Computed values

With r2SCAN+rVV10, we obtain for Sr5Bi2OS [P4/mmm] a VB1–VB2 splitting of 0.00 eV.
Calculations on Ti4Mn3Co [P4/mmm] with r2SCAN yield a principal EFG component V$_{zz}$ at the Co site of -2.28 ×10²¹ V/m², a cobalt electric field gradient (EFG) asymmetry parameter of 0.00, a magnitude of e²qQ/h at the Co site of 23.2 MHz and a highest Co NQR frequency of 4.96 MHz.
Calculations on Zr$_6$CrBi$_2$ [P$\bar{6}$2m] with r2SCAN yield a calculated E$_g$ of 0.00 eV.
Calculations on BaCa$_2$LaRu [P4/mmm] with r2SCAN yield an interband imaginary permittivity ε″ at 0.5 eV of 45, an interband imaginary permittivity ε″ at 0.75 eV of 34, an interband imaginary permittivity ε″ at 1 eV of 30, an interband imaginary permittivity ε″ at 1.25 eV of 21, an interband imaginary permittivity ε″ at 1.5 eV of 15 and an interband imaginary permittivity ε″ at 2 eV of 14.
Calculations on BaEuCu$_2$S$_2$F$_2$ [P4mm] with r2SCAN yield a magnitude of e²qQ/h at the Eu site of 43.7 MHz, a highest Eu NQR frequency of 13.1 MHz, a principal EFG component V$_{zz}$ at the Cu site of -1.05 ×10²¹ V/m², a copper electric field gradient (EFG) asymmetry parameter of 0.50, a magnitude of e²qQ/h at the Cu site of 5.59 MHz and a highest Cu NQR frequency of 2.91 MHz.
Calculations on EuZn$_2$Si$_2$O$_7$ [Cmcm] with r2SCAN yield a DOS(E$_F$) of 0.076 per eV per atom.
With r2SCAN+U+rVV10, we obtain for KFe2PdI8 [P-1] an energy above the ground-state hull of 85 meV per atom, a density of 4.79 g cm⁻³ and a formation enthalpy with spin-orbit coupling of -0.473 eV per atom.
Calculations on Ta$_5$Mo$_4$Co [P4/mmm] with r2SCAN yield a calculated E$_g$ of 0.00 eV.